Formula & Symmetry & Case & Functional & on-site force constant along the stiffest axis (all other atoms fixed) [eV/Å²] & on-site IFC (intermediate axis, other atoms fixed) [eV/Å²] & Smallest eigenvalue of the on-site force-constant matrix with all other atoms held fixed [eV/Å²] \\
\hline
GaN (gallium nitride) & - & fluorine dopant on a nitrogen site next to a gallium monovacancy (FN–VGa), charge -1, Cs symmetry, atom: the defect's F, with 3 Ga as neighbours & DFT (r2SCAN) & 6.58 & 5.99 & 3.84 \\
4H-silicon carbide & - & boron dopant on a silicon site next to a nitrogen dopant on a carbon site (BSi–NC), 4H polytype, charge 0, C3v symmetry, atom: the defect's B, with 3 C as neighbours & DFT (r2SCAN) & 21.9 & 21.5 & 10.6 \\
AlAs (aluminum arsenide) & - & oxygen dopant on an arsenic site next to a silicon dopant on an aluminum site (OAs–SiAl), charge +1, C3v symmetry, atom: the defect's O, with 3 Al as neighbours & DFT (r2SCAN) & 11.0 & 11.0 & 5.63 \\
β-silicon nitride & P6_3/m & carbon dopant on a nitrogen site next to a carbon dopant on a silicon site (CN–CSi), charge 0, Cs symmetry, atom: the defect's C nearest to C, with 1 C and 2 Si as neighbours & DFT (r2SCAN) & 32.8 & 31.9 & 11.5 \\